Simulation summary

CaBi6O4(PO4)4 (space group P-1) / r²SCAN+rVV10 / ρ: 7.03 g/cm^3 / signed distance to the hull of all other phases (positive above): -26 meV per atom / E_coh: 5.02 eV atom⁻¹